At the rSCAN level, the (0 1 0) Si$_{2}$GeN$_{4}$ surface (space group P2$_{1}$/m, #11) (d$_{slab}$ = 7.5 Å) shows a VBM depth below vacuum of 6.12 eV. According to LDA, a neutral Te-on-Sb antisite in ScGe$_{2}$SbTe$_{5}$ (space group P3m1, #156) (36-atom simulation cell, with respect to the elemental phases) (remark: doubtful: it includes the strain energy of another functional's geometry) has a formation energy E$_{f}$ of 1.09 eV. According to HSEsol, WSTe (space group R3m) has a calculated VBM–CBM gap of 0.91 eV. At the LDA level, Te incorporated on the Se sublattice (next to 3 Nb) in NbMoSe$_{4}$ (space group P$\bar{6}$m2, #187) (sublattice concentration 1/16) shows a mean density of states in a window of roughly ±0.4 eV centred on E$_{F}$ of 0.406 states/eV per atom. According to LDA, the (0 0 1) Nb$_{3}$Au$_{2}$ surface (space group I4/mmm, #139) (d$_{slab}$ = 7.6 Å) has a WF of 5.09 eV. At the LDA level, a two-dimensional crystal of PdTa$_{2}$S$_{5}$Se (space group Cm, #8) (2 ML) shows a calculated VBM–CBM gap of 0.00 eV. At the PBE level, the (10$\bar{1}$0) wurtzite CdO surface (d$_{slab}$ = 15.5 Å) shows a VBM depth below vacuum of 5.44 eV. At the PBEsol level, the (100) surface of SrNi2Ge2 (space group I4/mmm) (6.3 Å film) (remark: doubtful: it includes the strain energy of another functional's geometry) shows a surface formation energy of 1.17 J/m2. According to HSE06, the (1 1 1) cubic Ag$_{2}$O surface (space group Pn$\bar{3}$m, #224) (d$_{slab}$ = 10.9 Å) has a VBM depth below vacuum of 5.73 eV. According to PBE, Cs3KCl4 (space group Im-3m) has a formation enthalpy of -1.92 eV per atom. According to SevenNet-l3i5 (machine-learned potential), Al$_{4}$Ga$_{8}$C$_{3}$ (space group C2, #5) has a bulk modulus of 54 GPa. According to PBEsol, In incorporated on the Si sublattice in NbSiC$_{2}$ (space group R3m, #160) (sublattice concentration 1/7) has an a of 3.235 angstrom, a unit-cell edge length c of 16.56 angstrom, an average distance from the dopant site to its 4 nearest neighbors of 2.229 angstrom and a relative change in mean atomic volume of 2.997 %. According to PBE, a neutral N vacancy (site 4 of 6) in InGa4AlN6 (space group P3m1) (36-atom cell) (remark: doubtful) has a total spin moment m$_{s}$ of the cell of 0.123 Bohr magnetons and a maximum spin magnetic moment on a single atom of 0.038 Bohr magnetons. At the PBE+D3(BJ) level, a two-dimensional crystal of CdI2-type SnSe$_{2}$ (2 ML) shows a cleavage energy of 0.37 J/m2. According to PBE, TiIrO$_{4}$ (space group P2$_{1}$/c, #14) has a formation enthalpy of -1.72 eV per atom. At the r2SCAN level, the (1 0 0) CoNiSi$_{4}$ surface (space group Pmmn, #59) (d$_{slab}$ = 3.8 Å) shows a calculated VBM–CBM gap of 0.00 eV. At the PBEsol level, the (1 0 0) RbAuS surface (space group Cmcm, #63) (d$_{slab}$ = 9.9 Å) shows a VBM depth below vacuum of 4.14 eV. According to PBEsol, the (1 1 0) WMoSi$_{4}$ surface (space group P4/mmm, #123) (d$_{slab}$ = 9.0 Å) has a WF of 4.38 eV. At the r2SCAN+D3(BJ) level, a sheet of MoReS3Se (space group Pm) (3 layers) shows a cleavage energy of 0.49 J/m2. At the revPBE level, Cd substituting for Bi in rhombohedral BiFeO3 (space group R3c) (1 in 6) (remark: doubtful: it includes the strain energy of another functional's geometry) shows a ΔE$_{sub}$ of 0.75 eV. According to LDA, InGa$_{3}$Te$_{4}$ (space group I422, #97) (remark: doubtful: the cell and its end members may not have kept one structure) has an InTe–GaTe mixing energy (I4/mcm endmembers as reference) of -19.24 meV atom⁻¹. According to PBE, the (1 1 0) CsRbSnBr$_{6}$ surface (space group F$\bar{4}$3m, #216) (d$_{slab}$ = 7.9 Å) has an average nearest-neighbor distance of 2.874 angstrom, a slab thickness between the outermost nuclei of 7.372 angstrom and a shortest interatomic distance of 2.625 angstrom. At the r2SCAN+rVV10 level, the (10$\bar{1}$0) WAs surface (space group P6$_{3}$mc, #186) (d$_{slab}$ = 7.9 Å) (remark: doubtful) shows a mean density of states in a window of roughly ±0.4 eV centred on E$_{F}$ of 0.774 states/eV per atom. According to GLLB-SC, MgCd$_{2}$ZnS$_{4}$ (space group P3m1, #156) has a harmonic average of the effective mass of holes over crystal directions of 0.609 m₀. At the PBE level, PtPdTe$_{2}$Se$_{2}$ (space group Pm, #6) shows a mean density of states in a window of roughly ±0.4 eV centred on E$_{F}$ of 0.392 states/eV per atom. According to HSE06, the (11$\bar{2}$0) Zn$_{3}$S$_{2}$Se surface (space group P3m1, #156) (d$_{slab}$ = 7.7 Å) has a VBM depth below vacuum of 6.59 eV. According to LAK, a neutral C-on-Ge antisite (next to 3 C) in Ge3C (space group R3m) (28-atom cell, Ge-rich) (remark: doubtful: it includes the strain energy of another functional's geometry) has a formation energy E$_{f}$ of 2.37 eV. At the r2SCAN level, the (11$\bar{2}$0) InGaZnO$_{4}$ surface (space group R3m, #160) (d$_{slab}$ = 6.7 Å) shows an EA of 4.40 eV. According to PBEsol, the (110) surface of TiMoN (space group I41md) (5.9 Å film) has a WF of 3.60 eV. According to PET-OMat-S (machine-learned potential), ZrTiB$_{4}$ (space group Immm, #71) has a volume of 9.5 A^3/atom. According to PBE+D3(BJ), the (0 0 1) MgSiO$_{3}$ surface (space group C2/m, #12) (d$_{slab}$ = 16.7 Å) has a calculated lowest direct band-gap energy E$_{dir}$ of 2.533 eV. In experiments on bulk MgSiO3 (enstatite, Pbca), the band gap is 8.8 eV (300 K, normal-incidence specular reflectance). At the PBEsol level, the (10$\bar{1}$0) H-phase Ti$_{2}$AlC surface (d$_{slab}$ = 5.3 Å) (remark: doubtful: it includes the strain energy of another functional's geometry) shows a surface formation energy of 2.79 J/m2.